{"formula": "La2Zr2O7", "sg": "C2/m", "case": "dysprosium substitutional on lanthanum, growth conditions giving the lowest defect formation energy", "xc": "r²SCAN with HSE06 band edges", "formation energy with Fermi level at valence band top (charge 0) [eV]": 0.33}
{"formula": "CoIrPt6", "sg": "I4/mmm", "xc": "r²SCAN with spin–orbit coupling", "magnetic anisotropy constant [MJ/m³]": 0.032, "magnetic anisotropy energy [meV per magnetic atom]": 0.023}
{"formula": "V2RhIr", "sg": "Amm2", "case": "Ir-193 Moessbauer spectrometry", "xc": "r²SCAN", "quadrupole splitting (Ir) [mm/s]": 1.03, "field gradient Vzz (Ir) [×10²¹ V/m²]": 6.68, "field gradient's asymmetry (Ir)": 0.12}
{"formula": "amorphous Cu59B21Pd13Zr7", "xc": "r²SCAN", "remark": "a learned potential made the glass; the density missed its lab check", "Young's modulus [GPa]": 99.291, "mean coordination by solid-angle shells": 11.707, "mean bond length by solid-angle shells [Å]": 2.528}
{"formula": "YRhAgAu", "sg": "Pmmm", "case": "Au-197 Moessbauer spectrometry", "xc": "r²SCAN", "quadrupole splitting (Au) [mm/s]": 1.79, "field gradient Vzz (Au) [×10²¹ V/m²]": 15.5, "field gradient's asymmetry (Au)": 0.75}
{"formula": "Sr2LaFe3O9", "sg": "P-3m1", "xc": "r²SCAN", "Curie Weiss temperature [K]": -172}
{"formula": "PdPtAu2", "sg": "R3m", "xc": "r²SCAN", "field gradient Vzz (Pt) [×10²¹ V/m²]": -8.69, "field gradient's asymmetry (Pt)": 0.00}
{"formula": "Fe(SeO3)2", "sg": "P21/c", "xc": "r²SCAN with spin–orbit coupling", "magnetic anisotropy constant [MJ/m³]": 0.71, "magnetic anisotropy energy [meV per magnetic atom]": 0.59, "magnetic anisotropy field [T]": 5.1, "magnetic hardness parameter": 2.70, "bound on the energy product [kJ/m³]": 24}
{"formula": "BiOF(001) on top of Ba2ZrO4(001)", "xc": "r²SCAN+rVV10 with HSE06 band edges", "remark": "this method missed its lab check", "conduction offset (film less substrate) [eV]": -1.44}
{"formula": "Ba3Sb2O", "sg": "Pbam", "case": "n-type conduction", "xc": "r²SCAN with spin–orbit coupling", "remark": "The undoped crystal's own electrons and holes change the coefficient by 10 μV/K or more up to 10¹⁸ per cm³ at 600 K and up to 10¹⁹ at 900 K, and the second set's often at heavier doping and lower temperature too. Those values hang on the gap, and on giving electrons and holes the same relaxation time. r2SCAN usually makes a gap too narrow. HSE06 gives these bands a gap of 0.90 eV", "highest power factor over relaxation time (900 K) [×10¹⁰ W/(m K² s)]": 32}
{"formula": "Rh3Ir2Pd", "sg": "P4/mmm", "case": "193Ir Mössbauer spectrum", "xc": "r²SCAN", "quadrupole splitting (Ir) [mm/s]": 0.01, "field gradient Vzz (Ir) [×10²¹ V/m²]": 0.057, "field gradient's asymmetry (Ir)": 0.00}
{"formula": "Sc8PtAl2", "sg": "Immm", "xc": "r²SCAN", "field gradient Vzz (Pt) [×10²¹ V/m²]": 20.9, "field gradient's asymmetry (Pt)": 0.79}
{"formula": "Co2NiPdN", "sg": "P4/mmm", "xc": "r²SCAN with spin–orbit coupling", "orbital moments (spins along c, Co) [μB]": 0.038, "orbital moments (spins along c, Pd) [μB]": 0.023}
{"formula": "Co6Ge2C", "sg": "P4/mmm", "xc": "r²SCAN with spin–orbit coupling", "magnetic anisotropy constant [MJ/m³]": -0.14, "magnetic anisotropy energy [meV per magnetic atom]": -0.015}
{"formula": "monoclinic AlNbO4", "case": "fluorine substitutional on oxygen, Wyckoff position 4i (0.14, 0, 0.03), at the chemical potential limit that most favours the defect", "xc": "r²SCAN with HSE06 band edges", "formation energy with Fermi level in mid gap [eV]": -0.85}
{"formula": "zinc-blende GaAs", "sg": "F-43m", "case": "zinc–silicon defect pair (Zn_Ga–Si_As)", "xc": "HSE06", "transition level above valence band (0/-1) [eV]": 0.14, "transition level below conduction band (0/-1) [eV]": 1.20, "transition level above valence band (-1/-2) [eV]": 0.58, "transition level below conduction band (-1/-2) [eV]": 0.77}